- wurtzite CdSe [P63mc]: OFR2 electron effective mass 0.08 m_e [expt.: electron mass 0.13 m_e (wurtzite, 300 K)]